1. tetragonal Al8 Ni4 Sc1 in I4/mmm: DFT-r2SCAN E_form -0.61 eV atom⁻¹
2. trigonal Ag1 Ga1 P2 Se6 in P-31c: r2SCAN+D4 net magnetic moment μ 0.00 μB per atom
3. TaOs2B in Cmcm: DFT-PBE volume per atom 13.0 A^3/atom
4. LiBaCuS2 in I-4m2: DFT-r2SCAN volume per atom 19.5 A^3/atom
5. orthorhombic B2 Ir1 W2 in Immm: DFT-PBE theoretical density 16.83 g/cm^3, decomposition energy (negative if stable) 51 meV per atom, atomisation energy per atom 7.64 eV atom⁻¹, Fermi-level density of states 0.40 per eV per atom
6. rhombohedral Te3 Y2 in R-3m: DFT-PBE theoretical density 5.05 g/cm^3, atomisation energy per atom 4.51 eV atom⁻¹
7. MnIr3 in Pm-3m: DFT-PBE maximum local moment m_max 2.52 μB, net magnetization 0.43 T, magnitude of the spin polarization at the Fermi level 52 %, energetic preference for ferromagnetism over the lowest-lying alternative ordering 31 meV per magnetic atom
8. cubic Be1 Co2 Si1 in Fm-3m: DFT-r2SCAN theoretical density 6.88 g/cm^3, Fermi-level density of states 0.32 per eV per atom